Calculated properties

F6InK3 (Pn-3) was studied in DFT (r2SCAN), where its formation enthalpy equals -3.0 eV/atom.
La2Cu3AuSn4 (P-4m2) was studied in DFT (r2SCAN), where its formation enthalpy equals -0.5 eV/atom.
Cu3P2S8 (P-3m1) was studied in r2SCAN+rVV10, where its formation enthalpy equals -0.2 eV/atom.
Ge8V11 (Pnma) was studied in DFT (r2SCAN), where its formation enthalpy equals -0.4 eV/atom.
BaCaSe2 (R-3m) was studied in r2SCAN+rVV10, where its formation enthalpy equals -2.3 eV/atom.
Ag6Cl12Re (R-3) was studied in r2SCAN+rVV10, where its formation enthalpy equals -0.7 eV/atom.
VRu4Si3 (P4/mmm) was studied in DFT (r2SCAN), where its formation enthalpy equals -0.6 eV/atom.
La2MnRh3Ge4 (P-4m2) was studied in DFT (r2SCAN), where its formation enthalpy equals -0.8 eV/atom.
Within DFT (r2SCAN), Ru2TaV (P4/mmm) is found to have a formation enthalpy of -0.3 eV/atom.
AgAu2Ba8 (C2/m) was studied in DFT (r2SCAN), where its formation enthalpy equals -0.3 eV/atom.
Within r2SCAN+U, BeVSi2O6 (C2/c) is found to have a formation enthalpy of -2.9 eV/atom.
Ra2AmSbO6 (R-3m) was studied in DFT (r2SCAN), where its formation enthalpy equals -2.7 eV/atom.
Within DFT (r2SCAN), Au7Pd5 (C2/m) is found to have a formation enthalpy of -0.1 eV/atom.
Within r2SCAN+U, Li2VBr4 (Cmmm) is found to have a formation enthalpy of -1.5 eV/atom.
Bi2PPd8 (Immm) was studied in DFT (r2SCAN), where its formation enthalpy equals -0.3 eV/atom.
Cr3O12Ti2 (Pbcn) was studied in r2SCAN+U, where its formation enthalpy equals -2.2 eV/atom.
AlPtSc4 (F-43m) was studied in DFT (r2SCAN), where its formation enthalpy equals -0.7 eV/atom.
La2P4PdPt3 (P-4m2) was studied in DFT (r2SCAN), where its formation enthalpy equals -1.2 eV/atom.
InIrSe3 (C2) was studied in r2SCAN+rVV10, where its formation enthalpy equals -0.5 eV/atom.
Br6NaPu2 (R3) was studied in r2SCAN+rVV10, where its formation enthalpy equals -1.9 eV/atom.
BrIPdTe (P-1) was studied in r2SCAN+rVV10, where its formation enthalpy equals -0.4 eV/atom.
Within DFT (r2SCAN), Hf6NiTe2 (P-62m) is found to have a formation enthalpy of -0.5 eV/atom.
Within DFT (r2SCAN), Ca5NaO6 (C2/m) is found to have a formation enthalpy of -2.8 eV/atom.
C11H9NO2 (P-1) was studied in r2SCAN+rVV10, where its formation enthalpy equals -0.1 eV/atom.